{"formula": "Co substituting for Ni at the Σ5 (210)[001] symmetric tilt grain boundary in CsCl-type NiAl", "case": "5.45 solute atoms per nm²", "xc": "r²SCAN", "remark": "the solute's site lies off the boundary plane", "minimum Co-Al distance [angstrom]": 2.45, "minimum Co-Ni distance [angstrom]": 2.73, "shortest Co–Co interatomic distance [angstrom]": 2.86, "Bader-analysis charge state of the cobalt solute (negative = electrons gained) [e]": -1.90, "expansion normal to the boundary relative to the clean boundary [angstrom]": 0.02}